Computed values

We ran HSE06-D3(BJ)//r2SCAN+rVV10 on the etch step (*Ge)2(*GeF)GeF + Br2(g) → (*Ge)2GeBrF + *GeBrF (Br2 breaking the Ge-Ge dimer bond) on Ge(100)-(2×1), with one F on each dimer atom (1.28 nm² cell) (remark: a state is metallic, and so sensitive to the k-mesh; its electronic state is in doubt; its k-points omit Γ, so the gap may be too wide) and found that its calculated gap of the thin slab with its surface states (at the transition state) is 0.00 eV.

We ran HSE06-D3(BJ)//r2SCAN+rVV10 on the reaction O-H* + TaF5 → O-TaF4* + HF (first ligand exchange) on hydroxylated α-Al2O3(0001), with 15.3 bridging OH per nm² (lateral cell size 1.37 nm²) and found that its calculated gap of the thin slab with its surface states (before the step) is 5.65 eV, its highest occupied level of the slab (before the step, relative to vacuum) is -6.33 eV, its lowest unoccupied level of the slab (before the step, relative to vacuum) is -0.68 eV, its calculated gap of the thin slab with its surface states (at the transition state) is 5.77 eV, its calculated gap of the thin slab with its surface states (after the step, with any gaseous product gone) is 6.23 eV and its highest occupied level of the slab (after the step, with any gaseous product gone, relative to vacuum) is -7.68 eV.

When the etch step SOCl2(g) → Cl (on 1 Ga) + SOCl (on 1 Ga and 1 N) (SOCl2 breaking its S-Cl bond) on unpassivated GaN(10-10) surface (0.99 nm² slab model) is calculated with HSE06-D3(BJ)//r2SCAN+rVV10 (remark: a lower product lies off this path), the calculated gap of the thin slab with its surface states (with the products adsorbed) is 2.67 eV.

When the reaction Si-O-H* + ZrCl4 → Si-O-ZrCl3* + HCl (next cycle's ligand exchange; following O-H* + SiCl4 → O-SiCl3* + HCl and then O-SiCl3* + H2O → O-SiCl2(OH)* + HCl and then O-SiCl2(OH)* + H2O → O-SiCl(OH)2* + HCl and then O-SiCl(OH)2* + H2O → O-Si(OH)3* + HCl; the grafted Si is bonded to one O of the surface) on OH-terminated α-cristobalite SiO2(101) with 4.9 OH nm⁻² as single silanols (lateral cell size 1.63 nm²) is calculated with HSE06-D3(BJ)//r2SCAN+rVV10, the calculated gap of the thin slab with its surface states (before the step) is 7.65 eV, the highest occupied level of the slab (before the step, relative to vacuum) is -8.89 eV, the lowest unoccupied level of the slab (before the step, relative to vacuum) is -1.24 eV, the calculated gap of the thin slab with its surface states (at the transition state) is 5.42 eV, the calculated gap of the thin slab with its surface states (after the step, with any gaseous product gone) is 5.74 eV and the highest occupied level of the slab (after the step, with any gaseous product gone, relative to vacuum) is -8.60 eV.